First-principles data

At the r²SCAN level, ScHf2Nb2Hg2B8 [P-3m1, #164] (spin polarization neglected) shows a volume of 11.9 A^3/atom.
According to r²SCAN, Ni3Pb2Sn [P-3m1, #164] has an incompressibility of 49 GPa.
At the r²SCAN level, a neutral silicon-site vacancy (V_Si) in ordered Ge0.125Si0.875 [P-43m, #215] (Si-rich conditions) shows a formation energy E_f of 3.84 eV.
At the r²SCAN+U level, the (100) face of MoO3 [Pnma, #62] shows a specific surface energy of 0.30 J m-2.
At the r²SCAN+rVV10 level, Mg6GeTe8 [Imm2, #44] shows a density of 4.09 g/cm^3, a decomposition energy (negative if stable) of 95 meV/atom and a cohesive energy Ec of 3.08 eV/atom.
At the r²SCAN level, Ni3Sn [P63/mmc] shows a shear elastic modulus of 74 GPa and a tensile modulus of 197 GPa.
According to HSE, V7S8 [C2/m, #12] has a calculated lowest direct bandgap of 0.92 eV.
At the r²SCAN level, the (10-10) face of Ti4TaO2 [P63/mmc, #194] shows an E_vac − EF of 3.77 eV.